{"formula": "MgTaGe", "sg": "No. 129", "case": "(100) facet, 11.9-Å-thick slab", "xc": "r2SCAN+SOC", "work function φ [eV]": 4.27}
{"formula": "Gd2CCl", "sg": "No. 166", "case": "(11-20) facet, 5.5-Å-thick slab", "xc": "r2SCAN", "work function φ [eV]": 2.80}
{"formula": "Ti6C5", "case": "(110) slab, roughly 9 angstroms thick", "xc": "LDA", "work function φ [eV]": 3.03}
{"formula": "platinum disulfide (PtS2)", "case": "Fe dopant on a Pt site (FePt) in a sheet, 8.33% Fe doping", "xc": "PBEsol", "work function φ [eV]": 5.77}
{"formula": "barium iridate (BaIrO3)", "sg": "No. 186", "case": "(10-10) facet, 14.8-Å-thick slab", "xc": "HSE06", "work function φ [eV]": 3.43}
{"formula": "Fe6Ga", "sg": "No. 166", "case": "(10-11) facet, 10.2-Å-thick slab", "xc": "HSE06", "work function φ [eV]": 3.68}
{"formula": "PdPtGe", "sg": "No. 129", "case": "(100) facet, 9.6-Å-thick slab", "xc": "WC+SOC", "work function φ [eV]": 4.85}
{"formula": "BaCu4P2", "sg": "R-3m", "case": "(10-11) surface, 3.4 Å film", "xc": "PBEsol", "work function φ [eV]": 3.33}